Within r²SCAN, a neutral F vacancy in a sheet of CuF3 (32-atom cell) is found to have a computed largest gap near EF of 0.603 eV.
Within PET-OMat-S (machine-learned potential), the Co(Pd) defect in Pd2SbSn4 (#166) (on 1 of 8 sublattice sites) is found to have an energy of substitution of 0.91 eV.
Within HSE03, the Ta(Nb)^0 defect in C5NbSi3Ta (#156) (40-atom simulation cell) is found to have a density of states within about 0.4 eV of the Fermi energy of 0.259 states/eV per atom.
Ca6P5Sb (#157) was studied in r²SCAN, where its formation energy from the elements equals -1.20 eV atom⁻¹.